| compound | symmetry | functional | result | observed |
|---|---|---|---|---|
| AlInN2 | P3m1, No. 156 | HSE06@PBE | computed lowest direct bandgap 2.049 eV | Al0.5In0.5N (alloy, wurtzite, P63mc): optical gap 2.56 eV (film, sputtered on sapphire, degenerate n-type 10^20-10^21 cm-3, Burstein-Moss shifted) |
| CIn2Sn | P63/mmc, No. 194 | optPBE-vdW | volume per atom 21.0 Å^3/atom | - |